Simulation summary

tetragonal P42/nmc Hf0.5Zr0.5O2 co-doped with Ta on 6.25% of cation sites and N on 3.12% of anion sites, stress-free, Hf15Zr15Ta2O62N2 SQS supercell, one configuration
functional: r²SCAN+rVV10
remark: not checked against measurements; the cell is held, and may deform if free
ε_∞ (mean): 5.05

tetragonal ZrO2:Al,Ta (P42/nmc, 3.12% Al and 3.12% Ta relative to all cations), stress-free, Zr30AlTaO64 SQS supercell, one configuration
functional: HSE06
remark: not checked against measurements
ε_∞ (mean): 4.68

tetragonal (P42/nmc) HfO2 with Sb on 18.8% of the cation sites and compensating vacancies on 4.69% of the O sites, stress-free, one quasi-random Hf26Sb6O61 cell
functional: r²SCAN+rVV10
remark: not checked against measurements; the tetragonal cell is distorted, and is tetragonal only on average
ε_∞ (mean): 4.99

(Sc, Ta) co-doped monoclinic HfO2 (P21/c) with 6.25% Sc and 6.25% Ta on the cation sites, stress-free, Hf28Sc2Ta2O64 SQS supercell, one configuration
functional: HSE06
remark: not checked against measurements
ε_∞ (mean): 4.31

Mo:Hf0.5Zr0.5O2, monoclinic P21/c, with Mo on 12.5% and compensating vacancies on 6.25% of the cation sites, stress-free, Zr14Hf12Mo4O64 SQS supercell, one configuration
functional: HSE06
remark: not checked against measurements
ε_∞ (mean): 4.47

Y-doped t-HfO2 (P42/nmc) with 6.25% cation substitution, 1.56% charge-compensating and 1.56% uncompensated O vacancies per O site, stress-free, Hf30Y2O62 SQS supercell, one configuration
functional: PBEsol
remark: not checked against measurements; the tetragonal cell is distorted, and is tetragonal only on average; the atoms moved further after the cell was relaxed, which leaves some stress
ε_∞ (mean): 5.27

Ti-doped t-Hf0.5Zr0.5O2 (P42/nmc, 6.25% Ti on cation sites), epitaxial constraint: polar phase (001), biaxial strain -3%, orientation of lowest energy for this phase, 1 SQS, Hf15Zr15Ti2O64
functional: LDA
remark: not checked against measurements
ε_∞ (mean): 5.47

polar Pca2₁ phase of Hf0.25Zr0.75O2 with 3.12 cat.% Sr and compensating vacancies on 1.56% of O sites, stress-free, Zr24Hf7SrO63 SQS supercell, one configuration
functional: PBEsol
remark: not checked against measurements
ε_∞ (mean): 5.36

P42/nmc-phase ZrO2 whose cation sites are 9.38% Pb and whose O sites are 4.69% vacant, the vacancies compensating the dopant, stress-free, Zr29Pb3O61 SQS supercell, one configuration
functional: HSE06
remark: not checked against measurements; the tetragonal cell is distorted, and is tetragonal only on average
ε_∞ (mean): 4.83

P42/nmc-phase HfO2 whose cation sites are 6.25% Y and whose O sites are 1.56% vacant, the vacancies compensating the dopant, epitaxial constraint: polar phase (001), biaxial strain -1%, orientation of lowest energy for this phase, 1 SQS, Hf30Y2O63
functional: r2SCAN
remark: not checked against measurements; the tetragonal cell is distorted, and is tetragonal only on average
ε_∞ (mean): 4.66

monoclinic (P21/c) Hf0.5Zr0.5O2 with S on 3.12% of the anion sites, stress-free, Hf16Zr16O62S2 SQS supercell, one configuration
functional: LDA
remark: not checked against measurements
ε_∞ (mean): 5.44

Pca21-phase Hf0.5Zr0.5O2 doped with 3.12% Y and 3.12% Gd (cation-site basis) and containing 1.56% compensating O vacancies (O-site basis), stress-free, Hf15Zr15YGdO63 SQS supercell, one configuration
functional: r²SCAN+rVV10
remark: not checked against measurements
ε_∞ (mean): 4.83

tetragonal Hf0.5Zr0.5O2:Ga,Ta (P42/nmc, 12.5% Ga and 12.5% Ta relative to all cations), stress-free, Hf12Zr12Ga4Ta4O64 SQS supercell, one configuration
functional: HSE06
remark: not checked against measurements; the tetragonal cell is distorted, and is tetragonal only on average; the cell is held, and may deform if free
ε_∞ (mean): 4.51

tetragonal (P42/nmc) ZrO2 with Y on 3.12% of the cation sites and F on 1.56% of the anion sites, stress-free, one quasi-random Zr31YO63F cell
functional: HSE06
remark: not checked against measurements
ε_∞ (mean): 4.68

Bi-doped m-Hf0.5Zr0.5O2 (P21/c), 18.8 cat% Bi, with 4.69% compensating O vacancies, stress-free, Hf13Zr13Bi6O61 SQS supercell, one configuration
functional: PBEsol
remark: not checked against measurements
ε_∞ (mean): 5.40

polar orthorhombic (Pca21) ZrO2 with Ca on 3.12% of the cation sites and Ta on 6.25% of the cation sites, stress-free, Zr29Ta2CaO64 SQS supercell, one configuration
functional: PBEsol
remark: not checked against measurements
ε_∞ (mean): 5.52

P42/nmc-phase ZrO2 whose cation sites are 6.25% B and whose O sites are 1.56% vacant, the vacancies compensating the dopant, stress-free, Zr30B2O63 SQS supercell, one configuration
functional: LDA
remark: not checked against measurements; the tetragonal cell is distorted, and is tetragonal only on average
ε_∞ (mean): 5.37

polar orthorhombic (Pca21) ZrO2 with Ca on 9.38% of the cation sites and compensating vacancies on 4.69% of the O sites, stress-free, one quasi-random Zr29Ca3O61 cell
functional: LDA
remark: not checked against measurements; the polar phase is strongly distorted
ε_∞ (mean): 5.26

polar orthorhombic (Pca21) ZrO2 with La on 6.25% of the cation sites and Mo on 3.12% of the cation sites, stress-free, Zr29La2MoO64 SQS supercell, one configuration
functional: r²SCAN+rVV10
remark: not checked against measurements
ε_∞ (mean): 5.13

polar Pca2₁ phase of ZrO2 with 18.8 cat.% Fe and compensating vacancies on 4.69% of O sites, stress-free, Zr26Fe6O61 SQS supercell, one configuration
functional: PBEsol
remark: not checked against measurements; the gap is narrow, which makes responses unsure
ε_∞ (mean): 5.96

tetragonal (P42/nmc) Hf0.5Zr0.5O2 doped with P on 12.5% of the cation sites and charge-compensating vacancies on 3.12% of the cation sites, stress-free, Zr14Hf13P4O64 SQS supercell, one configuration
functional: r²SCAN+rVV10
remark: not checked against measurements; the tetragonal cell is distorted, and is tetragonal only on average
ε_∞ (mean): 4.55

Ca-doped m-HfO2 (P21/c), 3.12 cat% Ca, with 1.56% compensating O vacancies, stress-free, Hf31CaO63 SQS supercell, one configuration
functional: LDA
remark: not checked against measurements
ε_∞ (mean): 4.91

Pca21-phase HfO2 doped with 3.12% Al and 3.12% Gd (cation-site basis) and containing 1.56% compensating O vacancies (O-site basis), stress-free, Hf30AlGdO63 SQS supercell, one configuration
functional: r²SCAN+rVV10
remark: not checked against measurements
ε_∞ (mean): 4.64

Ge-doped t-ZrO2 (P42/nmc, 6.25% Ge on cation sites), epitaxial constraint: polar phase (111), biaxial strain +1%, orientation of lowest energy for this phase, 1 SQS, Zr30Ge2O64
functional: LDA
remark: not checked against measurements
ε_∞ (mean): 5.49